DFT results

inverse trirutile Cr2WO6, (100) surface plane, 6.8 Å film | HSE06 (remark: not the ground state) | conduction band minimum below the vacuum level: 5.4 eV
M-YTaO4 in C2/c, (110) surface, 4.7 Å film | LDA | conduction band minimum below the vacuum level: 2.3 eV
InAl2Sb3 in No. 44, (010) surface plane, 6.7 Å film | LDA | conduction band minimum below the vacuum level: 4.8 eV
AgTl2CrCl6 in No. 12, (010) surface plane, 13.8 Å film | HSE06 | conduction band minimum below the vacuum level: 4.7 eV
Cd3Hg2S4Se in I-4m2, (100) surface, 6.3 Å film | LDA | conduction band minimum below the vacuum level: 4.6 eV
MgZn2O3 in No. 20, (110) surface plane, 8.6 Å film | HSE06 | conduction band minimum below the vacuum level: 4.1 eV
LaLuO3 in No. 156, (11-20) surface plane, 7.5 Å film | PBEsol | conduction band minimum below the vacuum level: 1.4 eV
In4GaNAs4 in I-4, (100) surface, 9.1 Å film | PBEsol | conduction band minimum below the vacuum level: 4.1 eV
BiAsS3 in No. 62, (001) surface plane, 19.5 Å film | r²SCAN+rVV10 | conduction band minimum below the vacuum level: 4.5 eV
Pb7S3Se4 in No. 12, (110) surface plane, 8.3 Å film | r²SCAN+rVV10 | conduction band minimum below the vacuum level: 3.7 eV
KBaHgSb in No. 216, (110) surface plane, 8.7 Å film | PBEsol | conduction band minimum below the vacuum level: 2.6 eV
SrHN in Cmcm, (110) surface, 12.0 Å film | HISS | conduction band minimum below the vacuum level: 1.2 eV